[r2SCAN] ScNb2Pt6Ni3 (C2/m): density of states within about 0.4 eV of the Fermi level = 0.749 states/eV per atom, highest zone-centre vibration of the computed cell = 269.2 cm⁻¹, energy of mixing from ScPt2Ni and NbPt2Ni in the P4/mmm structure = -51.48 meV/atom
[TASK] monoclinic CuAgSr2S4 (C2/m): mean electron mass = 0.35 electron masses
[PBEsol] tetragonal AuAgTa3 (I4mm): density of states within about 0.4 eV of the Fermi level = 0.589 states/eV per atom, highest zone-centre vibration of the computed cell = 183.2 cm⁻¹, energy of mixing from Ta3Au2 and Ta3Ag2 in the I4/mmm structure = -4.742 meV/atom
[PET-OMat-S (machine-learned potential)] tetragonal CdK2O2 (I4/mmm) (remark: without LO-TO splitting): top optical phonon = 603 cm⁻¹
[SevenNet-l3i5 (machine-learned potential)] tetragonal Al2PdIr2FeTi2 (P-4m2): elastic constant C11 = 286.3 GPa, elastic constant C12 = 112.2 GPa, elastic constant C13 = 187.3 GPa, elastic constant C33 = 220.3 GPa, elastic constant C44 = 82.90 GPa
[mBEEF] ZrGeSb (P4/nmm): density of states within about 0.4 eV of the Fermi level = 0.335 states/eV per atom
[MACE-MPA-0 (machine-learned potential)] cubic Fe2Gd (F-43m) (remark: without LO-TO splitting): top optical phonon = 219 cm⁻¹
[HSE06] orthorhombic ZnCd3Te3S (Pmm2), uniaxial strain ∥ [001]: +2%: lattice constant a = 4.375 Å, lattice constant b = 8.930 Å, lattice constant c = 6.360 Å, density = 5.464 g/cm³, mean distance to the nearest neighbour = 2.639 Å, shortest distance from S to its first shell of neighbours = 2.503 Å
[rev-vdW-DF2] FePd2Cu (P4/mmm), +0.75% uniaxial strain along [001]: volume = 13 Å³ per atom
[LDA] KCl2F (P4/mmm): lowest optical phonon at the zone centre (negative if imaginary) = 60.76 cm⁻¹, mean electronic relative permittivity = 3.383, long-wavelength refractive index (mean over directions) = 1.839, birefringence (extraordinary less ordinary index) = 0.871
[PBEsol] hexagonal Zn3Pt2La (P6/mmm): density of states within about 0.2 eV of the Fermi level = 0.444 states/eV per atom, shear modulus (Hill average) = 47.22 GPa, Young's modulus (Hill average) = 126.1 GPa, elastic constant C11 = 179.0 GPa, elastic constant C12 = 81.09 GPa, elastic constant C13 = 105.9 GPa
[HSE06] tetragonal CdAg2GeS4 (I-4), keeping the Ag2ZnGeS4 lattice: calculated band gap = 2.1 eV [measured: unstrained CdAg2GeS4 (orthorhombic, Pna2_1, Pna21): band gap = 2.32 eV]
[LDA] cubic PdPtLu2 (Fm-3m): volume = 19 Å³ per atom
[r2SCAN] cubic HgKNaTe (F-43m): volume = 32 Å³ per atom
[r2SCAN+D3(BJ)] rhombohedral Ti3S3Se2Te (R3), external pressure of 2 GPa: lowest optical phonon at the zone centre (negative if imaginary) = 107.8 cm⁻¹
[PBEsol] tetragonal RhCrHf2 (P4/mmm): net moment = 0.2 μB per atom